Simulation summary

ordered Hf₀.₅Zr₀.₅SiO₄ (space group C222, No. 21) by DFT (PBE) (remark: doubtful) -> average electron effective mass 1.21 m₀
In3Sb3P4As2 (space group Cm) by DFT (PBE) -> mean atomic volume 28.5 Å^3/atom
CuO (space group P4₂/mmc, No. 131), +1% biaxial strain in the (001) plane by DFT (PBE) -> lattice constant a 2.988 angstrom, c 5.141 angstrom, calculated density 5.756 g/cm3, average nearest-neighbor distance 1.971 angstrom, shortest center-to-vertex distance in the Cu coordination polyhedron 1.971 angstrom, maximum distance from Cu to its first-shell neighbors 1.971 angstrom [experiment: unstrained CuO (tenorite, C2/c): density = 6.4 g/cm³]
NbMoO5 (space group I4mm) by WC -> density of states within about 0.2 eV of the Fermi energy 0.282 states/eV per atom
TiSi (space group Cmmm), +1.5% biaxial strain in the (001) plane by DFT (PBE) -> mean atomic volume 14.8 Å^3/atom
ordered W₀.₂₅Mo₀.₇₅C (space group Imm2, No. 44) by PET-MAD-S 1.6 (machine-learned potential) -> mean atomic volume 10.4 Å^3/atom
WMoO₅ (space group Amm2, No. 38), +1.2% biaxial strain in the (001) plane by revTPSS -> density of states within about 0.2 eV of the Fermi energy 0.349 states/eV per atom
Ta₂W₃ (space group Fmmm, No. 69) by PET-OMat-S (machine-learned potential) -> mean atomic volume 16.9 Å^3/atom
InAlO₃ (space group R3m, No. 160), -3% biaxial strain in the (11-20) plane by WC -> average electron effective mass 0.27 m₀
L12-ordered Fe₃Pt, +2.4% biaxial strain in the (001) plane by DFT (PBE) -> density of states within about 0.2 eV of the Fermi energy 1.083 states/eV per atom, average electron speed at the Fermi level 3.153 10⁵ m/s, spin polarization ratio near the Fermi energy -52.89 %, maximum local spin moment 2.728 μB [experiment: unstrained Fe3Pt (Cu3Au type, Pm-3m): ordered moment = 2.7 μB (for Fe, 4.2 K, atomically ordered)]
CsInMo₂O₈ (space group P3̄m1, No. 164) by WC (remark: doubtful: it includes the strain energy of another functional's geometry) -> formation energy per atom -2.02 eV per atom
Ta₅TiC₆ (space group C2/m, No. 12), -2.4% biaxial strain in the (001) plane by DFT (PBEsol) -> lattice constant a 13.29 angstrom, lattice parameter b 3.054 angstrom, c 6.341 angstrom, calculated density 13.54 g/cm3, average nearest-neighbor distance 2.147 angstrom, shortest center-to-vertex distance in the Ti coordination polyhedron 2.141 angstrom